r2SCAN with HSE06 band edges predicts that interstitial Ar in zinc-blende AlP (remark: a lower state may be missing) has an only thermodynamically stable charge state of 0.00 e.
PBEsol predicts that Sc segregant at the Al-terminated Cu(111)/α-Al2O3(0001) coincidence interface (one solute per 0.72 nm² of interface, lattice-matched at 13:4 surface cells with a 13.9° twist, mismatch strain of -4.2% and -4.2% taken up by Al2O3) (remark: the same calculation in r2SCAN missed its lab check; an idealized interface, with no sites tried inside the Al2O3; the cell's two interfaces act on each other across the thin layer; the fracture surfaces are metastable) has a ΔW_sep per solute atom (Rice-Wang), solute on the Cu fracture surface, negative for embrittlement of 1.80 eV.
rev-vdW-DF2 predicts that the band of the bend of GeH bonded to three Si (2 modes per cell) at the reacting site before the step Cl* + H* → HCl(g) (at the two atoms of one dimer (Si-Cl and Ge-H)) on Si(001)-2×1 without spectator adsorbates (A_cell = 2.4 nm²) (remark: not checked against measurements) has an IR intensity per cell with the field normal to the surface of 5.1 km/mol.
optB88-vdW//rev-vdW-DF2 predicts that the reaction Al(CH2CHCH2)(CH3)2* → Al(CH2CHCH2)(CH3)* + CH3* on Al-terminated NiAl(100) (remark: this method puts whole depositions too far uphill) has a reaction energy for separately adsorbed reactants and products of -0.36 eV.
r2SCAN+rVV10//rev-vdW-DF2 predicts that the reaction Si3H8* → SiH3SiHSiH3* + H* on Si-terminated NbSi2(10-12) precovered with 13.7 Si per nm² (1.53 nm² cell) (remark: the same calculation in rev-vdW-DF2 missed its lab check on clean surfaces' barriers; the layer has a lower arrangement that the search missed) has an E_TS − E_IS, with the adsorbed reactant as initial state of 0.54 eV, an E_a of the reverse step, with the products adsorbed apart as the reference of 1.72 eV and a TS energy vs. gas-phase reactant of -0.01 eV.
HSE06 gives an Al atom (bonded to 4 O at 1.73 to 1.82 Å; 3.2 Å from the defect's centre; 1.6 Å into the amorphous Al2O3 from the interface at the Ga face (0001) of GaN) at an O vacancy with added H (charge +3; 2.7 Å into the amorphous Al2O3 from the interface at the Ga face (0001) of GaN) in a stack of Al2O3 on GaN(0001) (remark: one small model of the interface; the glass has partly ordered; includes a wider rearrangement of the stack; atoms move off their sites; the passivant doesn't stay bonded at the defect) an IAO-derived net atomic charge q(Al) in the ground state of 1.32 e.
HSE06 on r2SCAN geometries gives a Zn atom (neighbours O at 1.93, 1.99, 2.00, 2.18 and 2.33 Å; nearest metal Ga at 2.97 Å; 5.13 Å from the defect) at an O vacancy (charge +1; the missing O was bonded to 3 Ga; nearest metals Ga at 1.9 Å, Ga at 2.1 Å, Ga at 2.9 Å, Ga at 3.0 Å and Zn at 3.5 Å) in amorphous Ga-Zn-O with Ga:Zn = 5:1 (remark: a learned potential made the glass; this form is never the stable one in HSE06) a site-projected s spin magnetisation (PAW sphere) of 0.003 electrons, a p-projected spin density integrated over the atomic PAW sphere of 0.002 electrons and a local d spin magnetization in the PAW sphere of 0.001 electrons.
PBE0-D3(BJ)//ωB97X-D3(BJ) gives gaseous LaCp2H (name: bis(cyclopentadienyl)hydridolanthanum) (remark: not checked against measurements) a vertical ionization potential of 7.62 eV, an adiabatic ionisation potential (AIP) for forming the rearranged cation of 6.32 eV, a vertical electron affinity (VEA) of 0.43 eV, an electron affinity E(optimized neutral) − E(optimized anion) of 0.54 eV and a vertical detachment energy of the anion of 0.54 eV.
r2SCAN predicts that W substituting for Si at the (101) twin boundary in MnP-type NiSi (substituting on the most open Si site, one solute atom per 1.01 nm²) (remark: not checked against measurements) has an energy change on moving the solute from a substitutional site in bulk NiSi to the segregation site of -1.39 eV.
r2SCAN ΔSCF on r2SCAN+rVV10 geometries predicts that a C atom (bonded to 2 H, C and Si) of intact adsorbed Si(nPr)Cl3 on adsorbate-free W(110) (θ = 0.88 nm⁻²) (remark: not checked against measurements; at best metastable, as a reacted form is lower) has a core-level C 1s binding-energy shift (relative to C bonded to 2 H, C and Si in gaseous Si(nPr)Cl3, after adding the adsorbate-free surface's work function) of -0.97 eV, an initial-state part of the C 1s shift (relative to C bonded to 2 H, C and Si in gaseous Si(nPr)Cl3, after adding the adsorbate-free surface's work function) of 1.10 eV and a final-state (screening) part of the C 1s shift (relative to C bonded to 2 H, C and Si in gaseous Si(nPr)Cl3, after adding the adsorbate-free surface's work function) of -2.07 eV.
HISS gives an O vacancy holding one H in amorphous Sn-Zn oxide (Sn:Zn = 1:2) (mean over sites) (remark: a learned potential made the glass; not checked against measurements; some of its traps are shallow in r2SCAN, and may ionise in a larger cell) a trap depth E_c − E_t (−/+) of -0.21 eV and a thermodynamic transition level ε(+1/-1) measured downwards from the CBM, after any downhill hop in each charge state of -0.29 eV.
DD-PBE0 predicts that O interstitial in amorphous Ga-Zn-O (Ga:Zn = 2:1) (peroxide site (stable at charge 0), O(1) coordinated by Ga 1.96 Å, Zn 2.02 Å, O(2) by Zn 1.98 Å, Ga 1.98 Å) (remark: a learned potential made the glass; not checked against measurements, and a related check on crystals missed; a single hole may be bound too weakly; one site in one model; includes a lasting rearrangement of the glass) has a trap depth E_c − E_t (−/0) of 1.64 eV, a trap depth E_c − E_t (2−/−) of 2.80 eV, a trap level E_t − E_v (−/0) of 2.85 eV and a trap level E_t − E_v (2−/−) of 1.69 eV.
PBEsol predicts that ZnO in the NaCl (B1) structure with 12.5% scandium on the metal sites and compensating metal vacancies on 6.25% of them (fully relaxed, single Zn39Sc6O48 SQS) (remark: the same calculation in r2SCAN+rVV10 missed its lab check) has an energy relative to the wurtzite phase of 73.7 meV per formula unit.
r2SCAN predicts that a Ga atom (bonded to 4 O; 3.87 Å from the defect) at interstitial H (charge -1; as a hydroxyl; nearest metals Ga at 2.3 Å, Zn at 2.4 Å, In at 3.0 Å, Ga at 3.1 Å and In at 3.1 Å) in In-Ga-Zn oxide (amorphous, 1:1:2 metal atomic ratio) (remark: such values missed their lab check; a learned potential made the glass; it may ionize in a larger cell; metals trap two of the electrons, and in HSE06 such forms are almost never as stable as charge +1) has a C_Q (e²qQ/h) of ⁷¹Ga of 8.9 MHz and an asymmetry parameter η of the electric field gradient tensor of 0.71.
RPBE on r2SCAN geometries gives B on Ta's site in amorphous TaC (mean over sites) (remark: not checked against measurements; a learned potential made the glass; some hops differ from the host atom's; sites were chosen for an easy hop of the host's atom) a defect-pair binding energy with a neighbouring V_Ta (positive: attractive, negative: repulsive) of 0.04 eV and a Q − Q_self for the vacancy hop, with Ta as the self-diffusing atom (barrier difference less binding) of -0.59 eV.
r2SCAN predicts that Ca diffusion via vacancies in Ti2AlN (P6_3/mmc, hexagonal) (occupying the Al lattice site, associated with a missing Al atom) (remark: this method missed its lab check) has an activation energy of diffusion at a fixed vacancy concentration of 0.54 eV.
r2SCAN on HSE06 geometries predicts that the Cd–Fe complex (Cd(Ga)–Fe(Ga)) in α-GaN (q = 0, S = 2, approximate C1 symmetry) has a total cadmium spin population of 0.00 electrons, a total iron spin population of 3.53 electrons, a total gallium spin population of 0.13 electrons and a total nitrogen spin population of 0.34 electrons.
r2SCAN gives an In atom (bonded to 5 O; 3.48 Å from the defect) at an O vacancy (charge +2; the missing O was bonded to 2 In, 1 Ga and 1 Zn; nearest metals In at 2.1 Å, Ga at 2.4 Å, In at 2.7 Å, Zn at 2.7 Å and In at 3.5 Å) in In-Ga-Zn oxide (amorphous, 2:1:1 metal atomic ratio) (remark: not checked against measurements; a learned potential made the glass; without the cell's charged background, about 0.2 eV higher per unit of positive charge; with the core hole its sign may differ) an initial-state ΔBE(In 1s) vs. the In mean in the defect-free film of -0.09 eV and an In 1s BE shift (initial state only, same atom, defective minus pristine) of -0.08 eV.
HISS predicts that interstitial O near the interface of amorphous ZrO2 on amorphous Al2O3 (0.2 Å into the amorphous Al2O3 from interface 2, bonded to 1 Al + 1 O + 2 Zr at charge 0, bonded to 1 Al + 2 Zr at charge -2) (remark: one site in one model; not converged with the cell's size; the same calculation in HSE06 missed its lab check) has an effective correlation energy U (negative for negative-U behavior), charge state -1 of -0.83 eV.
DD-PBE0 on HSE06 geometries gives Se on As's site next to a vacancy of Ga in zinc-blende GaAs (F-43m) (charge 0, spin 1, about Cs symmetry, nucleus: As with 4 Ga at 2.45 to 2.47 Å, 4.06 Å from the atom with the most spin, mean of 2 alike) (remark: the ground state is unsure) an eQV_zz/h at the ⁷⁵As nucleus of 9.76 MHz and a spin-up minus spin-down electron count in the atom's Voronoi cell of 0.043 electrons.
PBEsol ΔSCF on r2SCAN+rVV10 geometries gives a C atom (bonded to 3 H and C) of intact adsorbed EtOH on bare Cu2O(111) surface (θ = 0.81 nm⁻²) (remark: its lab check passed, but had no case like this; another termination may be more stable; the surface is metastable, as it has a lower form; includes a rearrangement of the slab) a binding energy E_b of the carbon 1s level with respect to the vacuum level of the surface without adsorbates (calibrated to one measured line) of 290.29 eV.
ωB97M-V//ωB97X-D3(BJ) gives the gas-phase dissociation ScCl3(py)⁻ → ScCl3⁻ + pyridine (py: pyridine) (remark: not checked against measurements) a D(0 K) of 1.25 eV.
HSE06 predicts that near-interface In_Si in a-SiO2/a-InGaZnO4 (model 2) (at a depth of 3.0 Å in amorphous SiO2 from interface 1, 4-fold coordinated by O) (remark: one site in one model; this method missed its lab check) has a 17O isotropic hyperfine interaction at the main spin-bearing atom, charge state 0 of -85.1 MHz.
r2SCAN with HSE06 band edges + a polaron self-interaction correction gives an Ag-on-Al substitution in Al7BN8 (Cm, monoclinic) (ordered alloy, 4-fold N-coordinated 4b site, mean host bond length 1.90 Å, pure-element chemical potentials) (remark: not checked against measurements) an E_form (E_F at midgap) of 6.97 eV and a defect charge state q (E_F at midgap) of -1 e.